DFT results

With GGA-PBEsol, we obtain for Ir3CuN (Pm-3m) a bulk modulus of 293 GPa.
Calculations on Cr2MoAg12 (I4/m) with PET-OMat-S (machine-learned potential) yield a bulk modulus of 85 GPa.
With SevenNet-0 (machine-learned potential), we obtain for Co3IrGe4 (C2/m) a bulk modulus of 118 GPa.
With MACE-MPA-0 (machine-learned potential), we obtain for Cd2SnGeP3As (Pc) a bulk modulus of 55 GPa.